First-principles data

Q: What does HSE06 give for a substitutional technetium impurity at the zirconium site in monoclinic ZrO2 (net spin 1 μB at charge -2 and 2 μB at charge -3) (remark: the spin is unsure; one charge is never the lowest (negative U))?
A: The (-2/-3) defect level above the top of the valence band is 4.99 eV and the (-2/-3) defect level below the bottom of the conduction band is 0.30 eV.

Q: What does DD-r2SCAN give for the tantalum-lanthanum pair (Ta_Hf–La_Zr) in ordered Hf0.5Zr0.5O2 in Pc, monoclinic (an ordered alloy, in its lowest form at each charge) (remark: not checked against measurements)?
A: The (0/-1) defect level above the top of the valence band is 5.16 eV, the d(E_T − E_V)/dp, 0/-1 level is 14 meV/GPa and the ∂(E_CBM − ε(0/-1))/∂P is 0 meV/GPa.

Task: estimate the HSE06 result for a substitutional palladium impurity at the yttrium site in rhombohedral YOF (remark: less sure for a partly filled d or f shell; the host's gap may be too narrow).
Answer: (-1/-2) defect level above the top of the valence band 4.05 eV, (-1/-2) defect level below the bottom of the conduction band 2.59 eV, (-2/-3) defect level above the top of the valence band 5.08 eV and (-2/-3) defect level below the bottom of the conduction band 1.56 eV

Task: estimate the G0W0 from r2SCAN + r2SCAN+rVV10 relaxation energies result for interstitial boron in ordered Mg0.5Zn0.5Se in P-4m2, tetragonal (an ordered alloy) (remark: a lower state may be missing; the host's gap may be too narrow; not converged with the cell's size; not checked against measurements).
Answer: (+1/0) defect level above the top of the valence band 2.56 eV and (0/-1) defect level above the top of the valence band 2.76 eV

Task: estimate the r2SCAN+rVV10 result for yttrium substituting for molybdenum next to one hydrogen adatom in free-standing monolayer 2H-MoS2 (remark: an unsure charge correction; such values missed their lab check).
Answer: (-1/-2) defect level above the top of the valence band 1.86 eV, (-1/-2) defect level below the bottom of the conduction band -0.09 eV and defect level ε(-1/-2) with respect to the vacuum level -4.30 eV

Task: estimate the DD-r2SCAN result for Ba on Hf's site next to a vacancy of O in monoclinic HfO2 in P21/c (on the O site with 3 Hf neighbours at a mean 2.08 Å, net spin 1 μB at charge +1 and 0 μB at charge 0) (remark: one charge is never the lowest (negative U)).
Answer: (+1/0) defect level above the top of the valence band 1.16 eV and (+1/0) defect level below the bottom of the conduction band 5.42 eV

Q: What does G0W0 from r2SCAN + r2SCAN relaxation energies give for a substitutional scandium impurity at the boron site in cubic BAs in F-43m, cubic (remark: not converged with the cell's size; less sure for a partly filled d or f shell; a charge may not be stable; not checked against measurements)?
A: The (+2/+1) defect level above the top of the valence band is 0.06 eV.

Q: What does HSEsol give for osmium on a lattice site in diamond-cubic Ge in Fd-3m, cubic (in its lowest form at each charge) (remark: one charge would lose its carrier to a band)?
A: The (0/-1) defect level above the top of the valence band is 0.79 eV, the d(E_T − E_V)/dp, 0/-1 level is 10 meV/GPa and the ∂(E_CBM − ε(0/-1))/∂P is 39 meV/GPa.

Q: What does HSE06 give for the hydrogen-gallium pair (H_i–Ga_Al) in α-Al2O3 in R-3c, rhombohedral (net spin 1 μB at charge -2 and 0 μB at charge -3, in a metastable form at charge -2) (remark: it has rearranged away from the named sites; the pair isn't bound at some charges)?
A: The (-2/-3) defect level above the top of the valence band is 7.19 eV and the (-2/-3) defect level below the bottom of the conduction band is 0.92 eV.

Q: What does HSE06 give for the vacancy-germanium pair (V_O–Ge_Si) in alpha-quartz SiO2 (net spin 1 μB at charge +1 and 0 μB at charge 0, in a metastable form at charge 0) (remark: one charge is never the lowest (negative U))?
A: The (+1/0) defect level above the top of the valence band is 3.45 eV and the (+1/0) defect level below the bottom of the conduction band is 4.37 eV.

Task: estimate the dielectric-dependent range-separated hybrid r2SCAN result for an adatom of Sn on free-standing monolayer 1T-PtSe2 (remark: such values missed their lab check).
Answer: (+2/+1) defect level above the top of the valence band 0.34 eV, (+2/+1) defect level below the bottom of the conduction band 2.13 eV, defect level ε(+2/+1) with respect to the vacuum level -6.10 eV, (+1/0) defect level above the top of the valence band 0.94 eV, (+1/0) defect level below the bottom of the conduction band 1.54 eV and defect level ε(+1/0) with respect to the vacuum level -5.51 eV

Task: estimate the HSE06 result for Ni on Zn's site in zinc-blende ZnS in F-43m (net spin 2 μB at charge 0 and 1 μB at charge -1).
Answer: (0/-1) defect level above the top of the valence band 2.31 eV and (0/-1) defect level below the bottom of the conduction band 1.06 eV
In experiments on ZnS (phase not stated), the defect level above the valence band is 2.46 eV (for Ni, acceptor (-/0), substitutional on cation site) and the defect level above the valence band is 2.48 eV (for Ni, single acceptor (0/-)).

Task: estimate the HISS result for a substitutional carbon impurity at the oxygen site in tetragonal rutile SnO2 (net spin 0 μB at charge 0 and 1 μB at charge -1) (remark: one charge is never the lowest (negative U); a lower electronic state was found; this method missed its lab check).
Answer: (0/-1) defect level above the top of the valence band 2.76 eV and (0/-1) defect level below the bottom of the conduction band 1.29 eV

Q: What does HISS give for a substitutional chromium impurity at the titanium site in tetragonal SrTiO3 (net spin 0 μB at charge +2 and 1 μB at charge +1) (remark: the same atoms are lower as another defect; depends on the cell's size; the host itself traps this carrier about as well; may include a distortion of the host itself; this method missed its lab check)?
A: The (+2/+1) defect level above the top of the valence band is 0.50 eV and the (+2/+1) defect level below the bottom of the conduction band is 3.56 eV.

Q: What does HISS give for the hydrogen-titanium pair (H_i–Ti_Al) in wurtzite AlN in P6_3mc, hexagonal (net spin 1 μB at charge +1 and 0 μB at charge 0, in a metastable form at charge 0) (remark: one charge is never the lowest (negative U); a lower electronic state was found; this method missed its lab check)?
A: The (+1/0) defect level above the top of the valence band is 5.33 eV and the (+1/0) defect level below the bottom of the conduction band is 1.29 eV.

Q: What does DD-RSH-CAM give for a substitutional erbium impurity at the niobium site in ferroelectric LiNbO3 in R3c, rhombohedral (remark: 4f levels left out)?
A: The (0/-2) defect level above the top of the valence band is 2.39 eV and the (0/-2) defect level below the bottom of the conduction band is 3.80 eV.

Q: What does HSE06 give for free-standing 2H-WSe2 monolayer with Pb at the W site (remark: such values missed their lab check)?
A: The (+1/0) defect level above the top of the valence band is 0.25 eV, the (+1/0) defect level below the bottom of the conduction band is 1.83 eV, the defect level ε(+1/0) with respect to the vacuum level is -5.22 eV, the (0/-1) defect level above the top of the valence band is 1.07 eV, the (0/-1) defect level below the bottom of the conduction band is 1.01 eV and the defect level ε(0/-1) with respect to the vacuum level is -4.40 eV.

Task: estimate the r²SCAN result for the fluorine-aluminum pair (F_O–Al_Sc) in C-type Sc2O3 (in its lowest form at each charge) (remark: one charge would lose its carrier to a band; not checked against measurements).
Answer: (+1/0) defect level above the top of the valence band 4.45 eV, d(E_T − E_V)/dp, +1/0 level 8 meV/GPa and ∂(E_CBM − ε(+1/0))/∂P 1 meV/GPa

Q: What does r2SCAN with HSE06 band edges give for a substitutional chromium impurity at the aluminum site in yttrium aluminum garnet (Y3Al5O12) (on the 16a site with 6 O neighbours at a mean 1.92 Å) (remark: less sure for a partly filled d or f shell; the carriers may be the host's own; a charge may not be stable; the host's gap may be too narrow; this method missed its lab check)?
A: The (0/-1) defect level above the top of the valence band is 6.09 eV and the (0/-1) defect level below the bottom of the conduction band is 0.17 eV.

Task: estimate the DD-RSH-CAM result for a substitutional gold impurity at the silicon site in HfSiO4 in I4_1/amd, tetragonal (remark: spin-orbit coupling matters here, and is left out; less sure for a partly filled d or f shell).
Answer: (+1/0) defect level above the top of the valence band 1.81 eV, (+1/0) defect level below the bottom of the conduction band 7.09 eV, (0/-1) defect level above the top of the valence band 3.02 eV, (0/-1) defect level below the bottom of the conduction band 5.87 eV, (-1/-2) defect level above the top of the valence band 4.46 eV and (-1/-2) defect level below the bottom of the conduction band 4.43 eV

Task: estimate the DD-r2SCAN result for the boron-aluminum pair (B_Si–Al_Si) in β-Si3N4 (in its lowest form at each charge) (remark: the pair may not be bound; not checked against measurements).
Answer: (-1/-2) defect level above the top of the valence band 2.36 eV, d(E_T − E_V)/dp, -1/-2 level 1 meV/GPa and ∂(E_CBM − ε(-1/-2))/∂P 13 meV/GPa

Task: estimate the DD-RSH-CAM + a hydrogenic model with r2SCAN's band mass result for a substitutional phosphorus impurity at the tellurium site in BiSbTe3 in P2/m, monoclinic (an ordered alloy, on the 2n site with 1 Sb + 2 Bi neighbours at a mean 3.04 Å) (remark: an unsure finite-size correction; spin-orbit coupling matters here, and is left out; this method missed its lab check).
Answer: (0/-1) defect level above the top of the valence band 0.00 eV and (0/-1) defect level below the bottom of the conduction band 0.47 eV

Task: estimate the r2SCAN+rVV10 with HSE06 band edges + a hydrogenic model with r2SCAN's band mass result for Br on S's site in wurtzite CdS in P63mc (remark: this method missed its lab check).
Answer: (+1/0) defect level above the top of the valence band 2.20 eV and (+1/0) defect level below the bottom of the conduction band 0.03 eV
Experiment gives CdS (P63mc) a defect level below the conduction band of 32.5 meV (for Br, donor, S site).

Task: estimate the r²SCAN result for the vacancy-phosphorus pair (V_Si–P_Si) in zinc blende Si0.5Ge0.5 (an ordered alloy, net spin 1 μB at charge 0 and 2 μB at charge -1) (remark: the spin is unsure; the same atoms are lower as another defect; this method missed its lab check).
Answer: (0/-1) defect level above the top of the valence band 0.31 eV and (0/-1) defect level below the bottom of the conduction band 0.46 eV